First-principles data

When monoclinic ordered Ti2ZnAl1.5Ga1.5 [Cm] is calculated with r2SCAN+D3(BJ)-ATM (remark: doubtful: it includes the strain energy of another functional's geometry), the mixing energy relative to Ti2ZnAl3 and Ti2ZnGa3 in the Cmmm structure is -5.282 meV per atom.